## CuBi (11-20) (space group P63/mmc), film 8.7 angstroms in thickness
GGA-PBE results
WF: 4.17 eV

## B31 rhodium germanide (001), film 13.0 angstroms in thickness
vdW-DF-cx results
remark: doubtful: it includes the strain energy of another functional's geometry
surface formation energy: 1.89 J/m2

## LiPS3 (110) (space group C2/m), film 16.9 angstroms in thickness
GGA-PBE results
mean nearest-neighbour (NN) spacing: 2.135 angstrom
separation of the film's two opposite outermost atomic planes: 15.29 angstrom
minimum distance between any two atoms: 1.968 angstrom

## ordered Ge0.5Si0.5O2 (space group P2)
MACE-MPA-0+D3(BJ) (machine-learned potential) results
V/N: 13.2 Å3/atom

## HfZrTi2O8 (space group Cm), neutral Ti-site vacancy (site 1 of 2), 36 atoms/cell
r2SCAN+D3(BJ) results
M_tot per cell: 4 Bohr magnetons
highest spin magnetic moment among all atomic sites: 1.200 Bohr magnetons

## MoFe2B4 (space group Immm), (001) surface, 12.5 Å film
GGA-PBEsol results
mean nearest-neighbour (NN) spacing: 1.938 angstrom
separation of the film's two opposite outermost atomic planes: 10.82 angstrom
minimum distance between any two atoms: 1.779 angstrom

## ordered W0.5Mo0.5Si2 (100) (space group Cmmm), film 6.8 angstroms in thickness
GGA-PBE results
surface formation energy: 2.20 J/m2

## HfTa2C3 (space group Immm), (001) surface, 14.4 Å film
GGA-PBEsol results
remark: doubtful: it includes the strain energy of another functional's geometry
surface formation energy: 3.95 J/m2

## cubic strontium fluoride (111), film 10.1 angstroms in thickness
PW91 results
calculated min. direct gap: 6.380 eV

## Ge3Si3N8 (space group R3), Ga substituting for Si, 1 in 6
GGA-PBEsol results
remark: doubtful
M_tot per cell: 0.026 Bohr magnetons
highest spin magnetic moment among all atomic sites: 0.083 Bohr magnetons

## Hg2ZnTe3 (space group Imm2), (010) surface, 20.6 Å film
GGA-PBEsol results
electron affinity (EA): 4.63 eV

## brucite (MgH2O2), sheet, layer count 1
r2SCAN+D4 results
remark: doubtful: it includes the strain energy of another functional's geometry
formation energy: -1.88 eV/atom

## Hf3Nb3C5 (space group Cm), B at the C position (site 1 of 3), 20% B-doped
DFT-LDA results
DOS near EF (about ±0.4 eV): 0.346 states/eV per atom

## epsilon-dititanium nitride (001), film 4.5 angstroms in thickness
r2SCAN+rVV10 results
DOS near EF (about ±0.2 eV): 1.021 states/eV per atom

## rocksalt scandium monosulfide (space group Fm-3m)
r2SCAN+rVV10 results
DOS near EF (about ±0.2 eV): 0.517 states/eV per atom
mean Fermi velocity ⟨vF⟩: 7.492 10⁵ m/s

## CoPtNi (space group Imm2), (100) surface, 6.6 Å film
GGA-PBE results
WF: 4.60 eV

## RuNiGeSi (001) (space group P21), film 13.9 angstroms in thickness
GGA-PBEsol results
mean nearest-neighbour (NN) spacing: 2.363 angstrom
separation of the film's two opposite outermost atomic planes: 13.04 angstrom
minimum distance between any two atoms: 2.286 angstrom

## ordered Sb2Se0.5S2.5 (space group Cm), sheet, 3-layer
PBE+D3 results
remark: doubtful
electron affinity (EA): 5.07 eV

## CaZn2AsBi (space group P3m1), neutral Bi self-interstitial, 30-atom cell, μi = μi(pure element)
GGA-PBEsol results
remark: doubtful: it includes the strain energy of another functional's geometry
E_f: 2.02 eV

## HfTi2 (space group C2/m), (100) surface, 7.3 Å film
BLYP results
remark: doubtful: it includes the strain energy of another functional's geometry
surface formation energy: 1.43 J/m2

## BaSrHf2O6 (space group Cmmm)
GGA-PBEsol results
unit-cell parameter a: 8.209 angstrom
lattice constant b: 8.248 angstrom
cell length c: 4.135 angstrom

## ZrTiGe2Si2 (space group C2), Al at the Si position (10-fold site), 8.33% Al-doped
GGA-PBEsol results
unit-cell parameter a: 5.024 angstrom
lattice constant b: 8.583 angstrom
cell length c: 5.091 angstrom
average distance from the dopant site to its 10 nearest neighbors: 2.804 angstrom
atomic volume change ΔΩ/Ω0: 0.574 %

## ordered Ga0.5Al0.5As (space group P1), neutral Ga-on-Al antisite defect (site 2 of 2), 36 atoms/cell
GGA-PBE results
mean radial displacement of the defect's first coordination shell (positive outward): 0.013 angstrom
maximum atomic displacement in the host lattice: 0.014 angstrom

## ordered W0.5Mo0.5O3 (space group P4/nmm), vanadium at the Mo position, on 1 of 4 sublattice sites
GGA-PBE results
substitutional energy: 0.91 eV

## ordered TaAs0.25P0.75 (space group C2)
GGA-PBE results
B0: 197 GPa

## beta-Ti3Au (space group Pm-3n), neutral Ti vacancy, 32-atom cell
r²SCAN results
mean radial displacement of the defect's first coordination shell (positive outward): -0.023 angstrom
maximum atomic displacement in the host lattice: 0.247 angstrom

## GeSnSi2O8 (space group P3)
rigid-ion Morse (force field) results
V/N: 19.1 Å3/atom

## LaAgZnAs2 (11-20) (space group P3m1), film 4.3 angstroms in thickness
GGA-PBEsol results
VBM depth below vacuum: 4.02 eV

## L21 ScAu2In (110), film 9.5 angstroms in thickness
r²SCAN results
DOS near EF (about ±0.2 eV): 0.554 states/eV per atom

## rocksalt barium selenide (001) (space group Fm-3m), film 9.9 angstroms in thickness
GGA-PBEsol results
electron affinity (EA): 2.45 eV
expt.: BaSe (cubic, Fm-3m): electron affinity = 0.95 eV (298 K)

## TiNbGe4 (space group Amm2)
GGA-PBE results
unit-cell parameter a: 3.748 angstrom
lattice constant b: 3.708 angstrom
cell length c: 14.40 angstrom
crystal density: 7.157 g cm⁻³
mean nearest-neighbour (NN) spacing: 2.651 angstrom
minimum distance between any two atoms: 2.608 angstrom

## GaAlO3 (space group P-1), Pb at the Al position, on 1 of 6 sublattice sites
GGA-PBE results
remark: doubtful: it includes the strain energy of another functional's geometry
substitutional energy: 7.06 eV